Simulation summary

When Pd4AgO8 (space group C2/m) is calculated with DFT-HSE06, the density of states within about 0.4 eV of the Fermi level is 0.417 states/eV per atom.
We ran DFT-r2SCAN on Sc4PtCu2Ga (space group R-3m) and found that its density of states within about 0.4 eV of the Fermi level is 0.616 states/eV per atom.
When Zr3AlC2 MAX phase (space group P6_3/mmc) is calculated with HSE12s, the density of states within about 0.4 eV of the Fermi level is 0.230 states/eV per atom.
We ran rVV10 on a chlorine-on-sulfur substitution in Hf3SSe3Te2 (space group P3m1) (1 in 4) and found that its density of states within about 0.4 eV of the Fermi level is 0.286 states/eV per atom.
We ran BEEF-vdW on Ti6Fe4AlIn (space group I4/mmm) and found that its density of states within about 0.4 eV of the Fermi level is 0.749 states/eV per atom and its energy of mixing from Ti3Fe2Al and Ti3Fe2In in the P4/mmm structure is 13.67 meV/atom.
We ran LDA (VWN) on an iridium-on-platinum substitution (next to 12 Pt) in Pt7Cu (space group Fm-3m) (1 in 28) and found that its density of states within about 0.4 eV of the Fermi level is 1.126 states/eV per atom.
We ran DFT-PBEsol on a cadmium-on-magnesium substitution (site 2 of 3) in Ba2Mg4GaSn3 (space group C222) (1 in 12) and found that its density of states within about 0.4 eV of the Fermi level is 0.349 states/eV per atom.
We ran r2SCAN+rVV10 on CoNiCu2 (space group P-6m2) and found that its density of states within about 0.4 eV of the Fermi level is 0.751 states/eV per atom, its spin polarisation near the Fermi level is -49.88 % and its largest spin moment on one atom is 1.927 μB.